Simulation summary

[HISS + transition-state theory with a kT/h prefactor] O vacancy near the interface in HfO2/SiO2/Si(110), 1.2 Å into the amorphous SiO2 from interface 1, the upper (110) face of Si against SiO2, total charge 0, reaction: Si-Si + H2 → Si-H + H-Si (remark: one path at one site in one model; not checked against measurements): log10 of the ZPE-corrected forward rate constant in s⁻¹ at 125 °C = -4.9, log10 of the ZPE-corrected forward rate constant in s⁻¹ at 400 °C = 2.6, log10 k_−1 (k_−1 in s⁻¹, reverse step, ZPE-corrected) at 125 °C = -23.2, log10 k_−1 (k_−1 in s⁻¹, reverse step, ZPE-corrected) at 400 °C = -8.2
[ωB97M-V/SMD//B3LYP-D4 with no outer waters] [Co(C6H6O7)(H2O)3]⁰(aq), octahedral, quartet, ligand bound by 1 alcohol OH and 2 carboxyl O, protonated at carboxyl O and coordinated alcohol O; ligand, in any protonation state: citrate: ligand carboxyl O–Co Wiberg bond order = 0.20, Wiberg bond order from Co to the ligand's alcohol OH = 0.14, lowest Co–O(H2O) WBI = 0.14, maximum Co–OH₂ Wiberg bond index = 0.15
[ωB97M-V//r2SCAN+rVV10] amorphous HfO2 with 6.7 OH per 100 Å² of surface, reaction Hf(NMe2)4 → HfC8H24N4(H)* (in which the surface's O-H bond parts, with what it took from the surface in brackets; Hf(NMe2)4 = tetrakis(dimethylamido)hafnium) at a full inhibitor layer of ethanethiol (bound by EtSH + OH* → C2H5S* + H2O; 3.3 per nm²), less one molecule per cell,, 1.19 nm² of surface per supercell (remark: not checked against measurements; one patch of a glass that a learned potential made): reaction energy from the separated reactants to the adsorbed products = -2.06 eV
[LAK on r2SCAN geometries] amorphous form of InGaZnO4, Ga atom (bonded to 4 O; 3.28 Å from the defect) at interstitial H (charge -1; as H on metal; nearest metals Zn at 1.6 Å, Zn at 1.7 Å, In at 3.2 Å, In at 3.2 Å and Ga at 3.3 Å) (remark: such values missed their lab check; a learned potential made the glass; usually not the lowest form at this charge): nuclear quadrupole coupling constant C_Q of ⁷¹Ga = -11.1 MHz